Within r2SCAN meta-GGA, Hf2ZrCu (P4/mmm) is found to have an elastic tensor component C$_{11}$ of 195 GPa, an elastic tensor component C$_{12}$ of 60.1 GPa, an elastic tensor component C$_{13}$ of 92.6 GPa, an elastic tensor component C$_{33}$ of 158 GPa, an elastic tensor component C$_{44}$ of 60.7 GPa and an elastic tensor component C$_{66}$ of 44.8 GPa.
Within r2SCAN meta-GGA, Ca(SCN)$_2$ (#15) is found to have an elastic tensor component C$_{46}$ of -9.9 GPa.
Ti5Rh6Zn (Immm) was studied in r2SCAN meta-GGA, where its elastic tensor component C$_{11}$ equals 273 GPa, its elastic tensor component C$_{12}$ equals 176 GPa, its elastic tensor component C$_{13}$ equals 157 GPa, its elastic tensor component C$_{22}$ equals 251 GPa, its elastic tensor component C$_{23}$ equals 171 GPa and its elastic tensor component C$_{33}$ equals 278 GPa.
Within r2SCAN meta-GGA, CuZn2 (Cmcm) is found to have an elastic tensor component C$_{44}$ of 50.0 GPa, an elastic tensor component C$_{55}$ of 62.1 GPa and an elastic tensor component C$_{66}$ of 50.5 GPa.
SrAgAuIn (#160) was studied in r2SCAN meta-GGA, where its elastic tensor component C$_{11}$ equals 109 GPa, its elastic tensor component C$_{12}$ equals 49.9 GPa, its elastic tensor component C$_{13}$ equals 27.0 GPa, its elastic tensor component C$_{33}$ equals 45.4 GPa, its elastic tensor component C$_{44}$ equals 17.1 GPa and its elastic tensor component C$_{14}$ equals 3.8 GPa.
Mg$_5$In$_2$Sn (#71) was studied in r2SCAN meta-GGA, where its elastic tensor component C$_{44}$ equals 21.5 GPa, its elastic tensor component C$_{55}$ equals 20.3 GPa and its elastic tensor component C$_{66}$ equals 29.5 GPa.
SbP$_5$ (#8) was studied in r2SCAN+rVV10, where its elastic tensor component C$_{44}$ equals 6.2 GPa, its elastic tensor component C$_{55}$ equals 9.9 GPa, its elastic tensor component C$_{66}$ equals 46.6 GPa, its elastic tensor component C$_{15}$ equals 2.3 GPa, its elastic tensor component C$_{25}$ equals 7.1 GPa and its elastic tensor component C$_{35}$ equals -3.5 GPa.
Ba$_2$Fe$_2$OS$_2$F$_2$ (#139) was studied in r2SCAN meta-GGA, where its elastic tensor component C$_{11}$ equals 136 GPa, its elastic tensor component C$_{12}$ equals 71.0 GPa, its elastic tensor component C$_{13}$ equals 46.2 GPa, its elastic tensor component C$_{33}$ equals 98.6 GPa, its elastic tensor component C$_{44}$ equals 39.5 GPa and its elastic tensor component C$_{66}$ equals 50.6 GPa.
NbFeSb (#216) was studied in r2SCAN meta-GGA, where its elastic tensor component C$_{11}$ equals 342 GPa, its elastic tensor component C$_{12}$ equals 97.6 GPa and its elastic tensor component C$_{44}$ equals 71.8 GPa.
Within r2SCAN meta-GGA, Sc$_2$PdGa (#51) is found to have an elastic tensor component C$_{44}$ of -0.1 GPa, an elastic tensor component C$_{55}$ of 29.8 GPa and an elastic tensor component C$_{66}$ of 64.9 GPa.
Within r2SCAN meta-GGA, La8RuAu2 (C2/m) is found to have an elastic tensor component C$_{44}$ of 16.5 GPa, an elastic tensor component C$_{55}$ of 13.1 GPa, an elastic tensor component C$_{66}$ of 22.7 GPa, an elastic tensor component C$_{15}$ of -8.0 GPa, an elastic tensor component C$_{25}$ of -3.2 GPa and an elastic tensor component C$_{35}$ of -2.6 GPa.
BaMgZn$_2$Ge$_2$ (#164) was studied in r2SCAN meta-GGA, where its elastic tensor component C$_{11}$ equals 123 GPa, its elastic tensor component C$_{12}$ equals 40.6 GPa, its elastic tensor component C$_{13}$ equals 30.0 GPa, its elastic tensor component C$_{33}$ equals 73.7 GPa, its elastic tensor component C$_{44}$ equals 28.2 GPa and its elastic tensor component C$_{14}$ equals 21.4 GPa.
Within r2SCAN meta-GGA, Sc$_2$CoZn (#63) is found to have an elastic tensor component C$_{11}$ of 139 GPa, an elastic tensor component C$_{12}$ of 61.9 GPa, an elastic tensor component C$_{13}$ of 64.2 GPa, an elastic tensor component C$_{22}$ of 172 GPa, an elastic tensor component C$_{23}$ of 29.1 GPa and an elastic tensor component C$_{33}$ of 165 GPa.
La$_2$HfO$_5$ (#15) was studied in r2SCAN meta-GGA, where its elastic tensor component C$_{11}$ equals 220 GPa, its elastic tensor component C$_{12}$ equals 83.0 GPa, its elastic tensor component C$_{13}$ equals 109 GPa, its elastic tensor component C$_{22}$ equals 262 GPa, its elastic tensor component C$_{23}$ equals 107 GPa and its elastic tensor component C$_{33}$ equals 247 GPa.
Ba$_7$Ga$_4$Sb$_9$ (#59) was studied in r2SCAN+rVV10, where its elastic tensor component C$_{11}$ equals 71.7 GPa, its elastic tensor component C$_{12}$ equals 30.5 GPa, its elastic tensor component C$_{13}$ equals 23.7 GPa, its elastic tensor component C$_{22}$ equals 47.7 GPa, its elastic tensor component C$_{23}$ equals 12.2 GPa and its elastic tensor component C$_{33}$ equals 71.1 GPa.
MnPdTiSe4 (Cm) was studied in r2SCAN meta-GGA, where its elastic tensor component C$_{11}$ equals 89.5 GPa, its elastic tensor component C$_{12}$ equals 38.2 GPa, its elastic tensor component C$_{13}$ equals 42.1 GPa, its elastic tensor component C$_{22}$ equals 111 GPa, its elastic tensor component C$_{23}$ equals 41.0 GPa and its elastic tensor component C$_{33}$ equals 107 GPa.
Within r2SCAN meta-GGA, ZnIn$_2$GeN$_4$ (#121) is found to have an elastic tensor component C$_{11}$ of 214 GPa, an elastic tensor component C$_{12}$ of 125 GPa, an elastic tensor component C$_{13}$ of 132 GPa, an elastic tensor component C$_{33}$ of 215 GPa, an elastic tensor component C$_{44}$ of 104 GPa and an elastic tensor component C$_{66}$ of 101 GPa.
Na2SO4·8H2O (P-1) was studied in r2SCAN+rVV10, where its elastic tensor component C$_{24}$ equals 1.6 GPa, its elastic tensor component C$_{25}$ equals 0.9 GPa, its elastic tensor component C$_{26}$ equals 0.4 GPa, its elastic tensor component C$_{34}$ equals -0.6 GPa, its elastic tensor component C$_{35}$ equals 1.5 GPa and its elastic tensor component C$_{36}$ equals -0.9 GPa.
Within r2SCAN+rVV10, C$_{12}$H$_{16}$K$_2$N$_{12}$O$_{16}$Zn (#12) is found to have an elastic tensor component C$_{46}$ of 0.5 GPa.
Within r2SCAN meta-GGA, LiBa$_2$Al(CN$_2$)$_4$ (#19) is found to have an elastic tensor component C$_{11}$ of 50.3 GPa, an elastic tensor component C$_{12}$ of 39.0 GPa, an elastic tensor component C$_{13}$ of 32.8 GPa, an elastic tensor component C$_{22}$ of 87.3 GPa, an elastic tensor component C$_{23}$ of 38.6 GPa and an elastic tensor component C$_{33}$ of 75.8 GPa.
Within r2SCAN meta-GGA, Ag$_2$W$_2$O$_7$ (#2) is found to have an elastic tensor component C$_{45}$ of 10.0 GPa, an elastic tensor component C$_{46}$ of -0.7 GPa and an elastic tensor component C$_{56}$ of 6.6 GPa.
Within r2SCAN+U, Fe$_6$OF$_{11}$ (#38) is found to have an elastic tensor component C$_{11}$ of 183 GPa, an elastic tensor component C$_{12}$ of 98.2 GPa, an elastic tensor component C$_{13}$ of 96.2 GPa, an elastic tensor component C$_{22}$ of 197 GPa, an elastic tensor component C$_{23}$ of 31.8 GPa and an elastic tensor component C$_{33}$ of 212 GPa.
In$_3$CrF$_6$ (#148) was studied in r2SCAN+U, where its elastic tensor component C$_{15}$ equals 3.0 GPa.
BiMn2O2(PO4) (Pnma) was studied in r2SCAN+U, where its elastic tensor component C$_{44}$ equals 42.8 GPa, its elastic tensor component C$_{55}$ equals 28.8 GPa and its elastic tensor component C$_{66}$ equals 24.8 GPa.